At the r2SCAN+SOC level, TaRu$_5$Si$_4$ (P4/mmm, tetragonal) (+1.5% equibiaxial strain in (110), other strain components zero) shows a computed E$_{gap}$ of 0.00 eV.
At the r2SCAN+rVV10 level, plumbous oxide (Pnma, orthorhombic) (-2% (100) biaxial strain) shows an a of 12.23 Å, a lattice parameter b of 3.425 Å, a unit cell dimension c of 3.495 Å, a ρ of 10.13 g/cc, an average distance from each atom to its closest neighbor of 2.222 Å and a shortest bond length from Pb to its first coordination sphere of 2.222 Å. Experimentally, unstrained PbO (litharge (tetragonal), P4/nmm) has a density of 9.3 g/cm³.
According to DFT (r2SCAN), In3GaAlP5 (R3m) has an a of 4.049 Å, a unit cell dimension c of 49.81 Å, a ρ of 4.199 g/cc and an average distance from each atom to its closest neighbor of 2.449 Å.
According to hybrid DFT (HSE06), TiTaHfAl$_5$ (P4/mmm, tetragonal) has an electronic DOS in a window of about ±0.2 eV centered on the Fermi energy of 0.338 states/eV per atom, a shear modulus (VRH average) of 87.37 GPa, a polycrystalline Young's modulus (Hill) of 212.1 GPa, an elastic constant C$_{11}$ of 205.5 GPa, an elastic constant C$_{12}$ of 113.8 GPa and an elastic constant C$_{13}$ of 59.98 GPa.
At the SG4 level, MgPbCdSnTe$_4$ (P2/m, monoclinic) shows a computed E$_{gap}$ of 0.00 eV.
According to DFT (LDA), P$_2$Se (P2$_1$/m, monoclinic) (+1.5% equibiaxial strain in (001), other strain components zero) (remark: without LO-TO splitting) has a top zone-centre optical mode of 446 cm⁻¹.
At the hybrid DFT (HSE06) level, Al$_6$As$_5$Sb (P$\bar{4}$m2, tetragonal) (at 3 GPa) shows a computed E$_{gap}$ of 1.65 eV.
At the DFT (r2SCAN) level, BaZrP2O8 (P-3m1) shows a static dielectric constant ε$_0$ of 13.3.